First-principles data

- amorphous Zr$_{41}$Si$_{11}$N$_{48}$ with one Zr atom replaced by Rh, mean over sites: PBEsol on r2SCAN geometries (remark: not checked against measurements; a learned potential made the glass; some hops don't start from their lowest state; sites were chosen for an easy hop of the host's atom) ΔE‡ for the hop into a neighboring Zr vacancy 1.24 eV